First-principles data

Task: estimate the r²SCAN+rVV10 result for Si2H6 adsorbed on Si(111), with one CH3 on each top Si atom (coverage 0.87 per nm², intact).
Answer: vacuum level shift on adsorption 0.04 eV